crystal	symmetry	case	theory	remark	result
NaBrCl2	R-3m, No. 166	-	PET-MAD-S 1.6 (machine-learned potential)	doubtful: it relaxed to a cell whose proportions differ from the given one's by over 8%	lowest q = 0 optical phonon frequency ν_opt (minus sign if imaginary) -80.79 cm^-1
GaAgSc	P-6m2, No. 187	-	hybrid DFT (HSE06)	-	lowest q = 0 optical phonon frequency ν_opt (minus sign if imaginary) 93.27 cm^-1
GaB3Sb2As2	Cm	+2% uniaxial strain along [010]	DFT-PBEsol	-	lowest q = 0 optical phonon frequency ν_opt (minus sign if imaginary) 20.29 cm^-1
ZnHg3S2Te2	Pmm2, No. 25	+2.4% biaxial strain parallel to (001)	BEEF-vdW	-	strain energy 4.022 meV/atom; average of the two in-plane principal stresses (tension taken as positive) 0.885 GPa
Sn2Ag2Ba	I4/mmm, No. 139	-1.5% biaxial strain parallel to (100)	optB88-vdW	-	electronic density of states near the Fermi level (within about 0.2 eV) 0.383 states/eV per atom; strain energy 3.715 meV/atom; average of the two in-plane principal stresses (tension taken as positive) -1.445 GPa
Mo5Ta2Ti	I4/mmm, No. 139	-	PET-OMat-S (machine-learned potential)	-	G_VRH 57.34 GPa; isotropic Young's modulus in the Voigt–Reuss–Hill (VRH) scheme 158.0 GPa; elastic constant C11 333.4 GPa; elastic constant C12 155.5 GPa; elastic constant C13 154.7 GPa; elastic constant C33 335.7 GPa
SnGe5C2	Cmm2, No. 35	8 GPa	PET-OMat-S (machine-learned potential)	doubtful: it relaxed to a cell whose proportions differ from the given one's by over 8%	mean atomic volume 17.2 Å3/atom
Sn2AuCu2	P3m1, No. 156	-	r²SCAN+SOC	-	mean atomic volume 18.5 Å3/atom